DFT results

Q: What does GGA-PBEsol give for ordered Ba0.6Sr0.4F2 (space group R-3m, No. 166)?
A: The formation energy is -3.91 eV per atom.

Q: What does GGA-PBE give for ZrO2 (space group I4/mmm, No. 139)?
A: The net magnetic moment μ is 0.00 μB per atom.

Task: estimate the r2SCANh result for ordered Mg0.5Zn0.5Se0.5S0.5 (space group I212121, No. 24).
Answer: formation energy -1.26 eV per atom

Task: estimate the r2SCAN+rVV10 result for Rb3Pt2Sc3S10 (space group Cm, No. 8).
Answer: net magnetic moment μ 0.00 μB per atom

Q: What does r2SCAN+rVV10 give for Rb4RaU3O12 (space group Fmm2, No. 42) (spin polarisation off)?
A: The modulus of elasticity in shear is 23.3 GPa and the elastic modulus (E) is 62.8 GPa.

Q: What does GGA-PBE give for LaIrTe (space group P213, No. 198)?
A: The net magnetic moment μ is 0.00 μB per atom.

Q: What does r2SCAN+U give for Li3Fe2PdF12 (space group I41md, No. 109)?
A: The ρ is 3.88 g/cm^3 and the energy relative to the most stable decomposition products is 18 meV/atom.

Q: What does HSE give for LiCrGeO4 (space group P-4m2, No. 115)?
A: The net magnetic moment μ is 0.00 μB per atom.

Q: What does GGA-PBEsol give for MgNiH3 (space group Pm-3m, No. 221)?
A: The ρ is 3.93 g/cm^3 and the density of states at the Fermi level is 0.13 per eV per atom.

Task: estimate the r²SCAN result for GdNiSb (space group F-43m).
Answer: ρ 8.66 g/cm^3, energy relative to the most stable decomposition products -45 meV/atom and cohesive energy per atom 4.69 eV per atom

Task: estimate the GGA-PBE result for K2CrTiN4 (space group I-4, No. 82).
Answer: atomic volume 16.6 Å3/atom

Task: estimate the HSE result for KCu2VS4 (space group Ama2, No. 40).
Answer: calculated smallest valence-to-conduction band separation at the same k-point 2.14 eV

Task: estimate the optB86b-vdW result for tetragonal CsReO4 (space group I41/amd, No. 141).
Answer: ρ 5.01 g/cm^3 and energy relative to the most stable decomposition products 13 meV/atom
When CsReO4 (orthorhombic H0_4, Pnma) is measured, the density is 4.99 g/cm³.

Task: estimate the r²SCAN result for K2LaNpO6 (space group I4/m, No. 87).
Answer: ρ 5.48 g/cm^3, energy relative to the most stable decomposition products 23 meV/atom and cohesive energy per atom 5.53 eV per atom

Q: What does GGA-PBE give for NaGdSe2 (space group R-3m, No. 166)?
A: The calculated smallest valence-to-conduction band separation at the same k-point is 1.54 eV.

Q: What does r2SCAN+D4 with independent particles and HSE06's gap give for GaGe2Br7 (space group P-1) (gap: HSE06, wavelength: 589, thickness: 500)?
A: The independent-particle electronic dielectric constant is 4.30.

Q: What does HSE give for delafossite CuAlO2 (space group R-3m, No. 166)?
A: The net magnetic moment μ is 0.00 μB per atom.

Q: What does HSE give for Mg3BN3 (space group P-6m2)?
A: The formation energy is -0.90 eV per atom.

Task: estimate the HSE result for Na2SrP2 (space group I4/mmm).
Answer: net magnetic moment μ 0.00 μB per atom

Task: estimate the HSE result for PbSiO3 (space group Pm-3m, No. 221).
Answer: calculated smallest valence-to-conduction band separation at the same k-point 4.26 eV

Task: estimate the r²SCAN result for LuMnB4 (space group Cmmm, No. 65).
Answer: maximum local magnetic moment 1.85 Bohr magnetons, μ0M 0.00 T, magnitude of the spin polarization at the Fermi level 0.0 % and energy gain of the FM state over the most stable alternative spin configuration -16 meV per magnetic atom

Q: What does HSE give for Ra2YGaTe5 (space group P-1)?
A: The calculated smallest valence-to-conduction band separation at the same k-point is 2.22 eV.

Task: estimate the r²SCAN result for K2TaO3F (space group I4mm, No. 107).
Answer: bulk modulus B 83 GPa

Q: What does DD-r2SCANH with spin-orbit coupling give for SrTa2O3(BO3)2 (space group R32, No. 155)?
A: The offset of the lowest direct gap above the band gap computed with DD-r²SCANH is 0.04 eV.